Relaxed structures from a DFT study of CoCp2 adsorbed on β-Si3N4(0001) with 6.0 F and 6.0 NH per nm²

They can include metastable forms and reference structures, such as a clean host or a free molecule. Learned potentials proposed many of the starting structures, and made any amorphous part.

A slab (C10CoF9H37N60Si45, net moment 1 μB), relaxed in r2SCAN+rVV10 with the first 60 atoms held:
162
Lattice="13.1581 0 0 -6.5791 11.3953 0 0 0 29" pbc="T T F"
H 10.907 0.976 5
H 6.859 1.361 5
H 1.971 1.461 5
H 4.328 4.775 5
H 0.28 5.159 5
H 8.55 5.26 5
H -2.251 8.573 5
H 6.859 8.957 5
H 1.971 9.058 5
H 4.546 1.866 5.36
H -0.657 2.727 5.36
H 9.268 3.005 5.359
H -2.033 5.664 5.36
H 5.922 6.525 5.36
H 2.689 6.803 5.359
H 4.546 9.463 5.36
H -0.657 10.323 5.36
H -3.89 10.602 5.359
N 8.772 0 6.197
Si 10.487 0.212 6.197
Si 7.731 1.379 6.197
Si 1.52 2.207 6.197
N -0.203 2.392 6.197
N 4.609 2.426 6.197
N 8.752 2.779 6.197
N 2.193 3.798 6.197
Si 3.908 4.011 6.197
Si 1.152 5.177 6.197
Si 8.099 6.006 6.197
N -1.97 6.225 6.197
N 6.376 6.191 6.197
N 2.173 6.577 6.197
N -4.386 7.597 6.197
Si -2.672 7.809 6.197
Si 7.731 8.975 6.197
Si 1.52 9.804 6.197
N -0.203 9.989 6.197
N 4.609 10.023 6.197
N -4.406 10.375 6.197
N 4.386 0 7.649
N 10.985 1.02 7.649
N 1.97 1.372 7.649
N 6.782 1.406 7.649
Si 5.059 1.591 7.649
Si -1.152 2.42 7.649
Si 9.251 3.586 7.649
N -2.193 3.799 7.649
N 4.406 4.818 7.649
N 0.203 5.205 7.649
N 8.549 5.171 7.649
Si -1.52 5.389 7.649
Si 5.427 6.218 7.649
Si 2.672 7.384 7.649
N 4.386 7.597 7.649
N -2.173 8.617 7.649
N 1.97 8.969 7.649
N 6.782 9.003 7.649
Si 5.059 9.188 7.649
Si -1.152 10.017 7.649
Si -3.908 11.183 7.649
N 8.771 0.001 9.104
Si 10.488 0.202 9.092
Si 7.738 1.386 9.092
Si 1.51 2.211 9.093
N -0.218 2.387 9.103
N 4.622 2.415 9.105
N 8.754 2.795 9.103
N 2.193 3.798 9.104
Si 3.91 3.999 9.093
Si 1.16 5.183 9.092
Si 8.088 6.011 9.092
N -1.958 6.216 9.102
N 6.36 6.185 9.104
N 2.177 6.592 9.104
N -4.386 7.598 9.104
Si -2.67 7.8 9.092
Si 7.739 8.983 9.093
Si 1.51 9.808 9.091
N -0.219 9.984 9.107
N 4.622 10.013 9.104
N -4.402 10.392 9.107
N 10.949 1.029 10.535
N 1.993 1.4 10.538
N 6.792 1.373 10.537
N 4.372 4.824 10.538
N 0.213 5.172 10.535
N 8.572 5.198 10.536
N -2.209 8.625 10.537
N 2.001 8.996 10.531
N 6.793 8.964 10.537
Si 5.075 1.59 10.575
Si -1.165 2.408 10.566
Si 9.244 3.604 10.567
Si -1.503 5.386 10.566
Si 5.417 6.203 10.572
Si 2.666 7.4 10.569
Si 5.077 9.185 10.571
Si -1.161 10.002 10.576
Si -3.916 11.2 10.576
N 4.387 -0.001 10.679
N 10.963 3.8 10.664
N 4.387 7.596 10.674
N -0.149 2.363 11.94
N 4.604 2.497 11.95
N 8.693 2.746 11.942
N 6.438 6.15 11.947
N -1.973 6.292 11.94
N 2.106 6.545 11.945
N -0.134 9.939 11.949
N 4.615 10.098 11.945
Si 10.468 0.231 11.98
Si 7.732 1.354 11.977
Si 1.536 2.223 11.98
Si 3.882 4.027 11.983
Si 1.145 5.152 11.981
Si 8.124 6.017 11.981
Si -2.695 7.821 11.977
Si 7.726 8.95 11.983
Si 1.554 9.814 11.975
N -4.476 10.345 11.95
N 8.775 0.001 12.133
N 2.189 3.801 12.133
N -4.387 7.598 12.134
H 4.557 1.958 12.808
H -0.616 2.587 12.81
H 9.132 3.031 12.808
H -1.944 5.769 12.807
H 5.97 6.388 12.813
H 2.554 6.823 12.809
H 4.642 9.576 12.812
H -0.587 10.155 12.83
H -4.109 10.683 12.834
F 2.067 8.994 13.243
F 10.924 1.072 13.256
F 6.783 1.341 13.255
F 2.01 1.403 13.257
F 4.342 4.874 13.254
F 0.186 5.135 13.255
F 8.624 5.199 13.256
F -2.219 8.642 13.257
F 6.77 8.926 13.259
H -2.052 11.282 13.627
C 4.262 0.06 14.66
H -0.045 8.666 14.82
H 5.3 1.987 15.134
H -3.637 9.692 15.125
H 1.374 10.942 15.155
C 4.634 1.193 15.435
C -3.196 10.624 15.442
C 0.027 9.237 15.734
C 0.799 10.437 15.916
Co -1.261 10.759 16.266
C 4.115 0.984 16.735
C -3.274 11.189 16.725
C -0.565 8.882 16.976
H -1.204 8.032 17.157
C 0.595 10.873 17.235
H 4.27 1.627 17.588
H -3.802 10.78 17.572
H 7.569 0.379 17.68
C -0.282 9.931 17.883
H -0.632 10.002 18.902

A slab (C10CoF9H37N60Si45, net moment 1 μB), relaxed in r2SCAN+rVV10 with the first 60 atoms held:
162
Lattice="13.1581 0 0 -6.5791 11.3953 0 0 0 29" pbc="T T F"
H 10.907 0.976 5
H 6.859 1.361 5
H 1.971 1.461 5
H 4.328 4.775 5
H 0.28 5.159 5
H 8.55 5.26 5
H -2.251 8.573 5
H 6.859 8.957 5
H 1.971 9.058 5
H 4.546 1.866 5.36
H -0.657 2.727 5.36
H 9.268 3.005 5.359
H -2.033 5.664 5.36
H 5.922 6.525 5.36
H 2.689 6.803 5.359
H 4.546 9.463 5.36
H -0.657 10.323 5.36
H -3.89 10.602 5.359
N 8.772 0 6.197
Si 10.487 0.212 6.197
Si 7.731 1.379 6.197
Si 1.52 2.207 6.197
N -0.203 2.392 6.197
N 4.609 2.426 6.197
N 8.752 2.779 6.197
N 2.193 3.798 6.197
Si 3.908 4.011 6.197
Si 1.152 5.177 6.197
Si 8.099 6.006 6.197
N -1.97 6.225 6.197
N 6.376 6.191 6.197
N 2.173 6.577 6.197
N -4.386 7.597 6.197
Si -2.672 7.809 6.197
Si 7.731 8.975 6.197
Si 1.52 9.804 6.197
N -0.203 9.989 6.197
N 4.609 10.023 6.197
N -4.406 10.375 6.197
N 4.386 0 7.649
N 10.985 1.02 7.649
N 1.97 1.372 7.649
N 6.782 1.406 7.649
Si 5.059 1.591 7.649
Si -1.152 2.42 7.649
Si 9.251 3.586 7.649
N -2.193 3.799 7.649
N 4.406 4.818 7.649
N 0.203 5.205 7.649
N 8.549 5.171 7.649
Si -1.52 5.389 7.649
Si 5.427 6.218 7.649
Si 2.672 7.384 7.649
N 4.386 7.597 7.649
N -2.173 8.617 7.649
N 1.97 8.969 7.649
N 6.782 9.003 7.649
Si 5.059 9.188 7.649
Si -1.152 10.017 7.649
Si -3.908 11.183 7.649
N 8.773 0 9.104
Si 10.49 0.203 9.093
Si 7.739 1.385 9.092
Si 1.508 2.21 9.094
N -0.22 2.385 9.105
N 4.62 2.415 9.105
N 8.755 2.794 9.102
N 2.193 3.797 9.104
Si 3.909 4 9.092
Si 1.16 5.184 9.091
Si 8.089 6.01 9.092
N -1.958 6.213 9.106
N 6.361 6.185 9.103
N 2.178 6.592 9.102
N -4.386 7.597 9.104
Si -2.668 7.798 9.094
Si 7.74 8.982 9.092
Si 1.509 9.808 9.092
N -0.219 9.984 9.105
N 4.623 10.014 9.104
N -4.403 10.392 9.105
N 10.953 1.026 10.539
N 1.987 1.398 10.542
N 6.793 1.371 10.537
N 4.372 4.825 10.536
N 0.215 5.173 10.533
N 8.572 5.196 10.536
N -2.209 8.622 10.54
N 1.995 8.995 10.535
N 6.795 8.968 10.537
Si 5.076 1.588 10.571
Si -1.162 2.408 10.575
Si 9.245 3.602 10.567
Si -1.502 5.387 10.575
Si 5.416 6.204 10.567
Si 2.668 7.402 10.566
Si 5.079 9.184 10.568
Si -1.165 10.001 10.572
Si -3.917 11.2 10.573
N 4.384 0 10.675
N -2.193 3.798 10.669
N 4.388 7.597 10.665
N 4.613 2.5 11.946
N 8.69 2.742 11.94
N 6.435 6.156 11.941
N 2.12 6.543 11.938
N -0.142 9.949 11.946
N 4.611 10.09 11.943
N -4.471 10.339 11.947
Si 10.466 0.224 11.98
Si 7.729 1.35 11.979
Si 1.539 2.222 11.987
N -0.147 2.367 11.954
Si 3.885 4.028 11.981
Si 1.154 5.154 11.975
Si 8.121 6.014 11.98
N -1.97 6.29 11.952
Si -2.691 7.818 11.985
Si 7.728 8.944 11.982
Si 1.545 9.813 11.98
N 2.194 3.8 12.134
N 8.773 7.593 12.139
N 2.193 11.393 12.133
H 4.63 1.973 12.81
H -0.595 2.682 12.811
H 9.145 3.029 12.797
H -1.923 5.774 12.828
H 5.968 6.389 12.808
H 2.553 6.83 12.807
H 4.637 9.566 12.809
H -0.609 10.182 12.813
H -4.026 10.62 12.812
F 0.197 5.156 13.24
F 10.925 1.047 13.265
F 6.775 1.331 13.258
F 2.043 1.401 13.259
F 4.348 4.868 13.256
F 8.593 5.189 13.26
F -2.233 8.662 13.26
F 6.769 8.923 13.257
F 2.043 8.995 13.256
H 10.09 3.116 14.634
C 10.932 3.647 15.051
H -2.988 5.745 15.23
H -0.694 2.016 15.253
C -0.957 3.055 15.376
C -2.179 5.042 15.353
C -0.185 4.054 16
C -0.947 5.275 16.007
H 0.807 3.931 16.409
H -0.614 6.217 16.414
Co -1.954 3.817 17.074
H 9.019 2.115 17.497
C 9.74 2.732 18.015
H 8.697 4.714 18.132
H 11.412 1.295 18.425
C 9.556 4.106 18.369
C 10.999 2.287 18.525
C -2.404 4.542 18.968
C -1.509 3.414 19.064
H -2.186 5.544 19.303
H -0.514 3.44 19.483
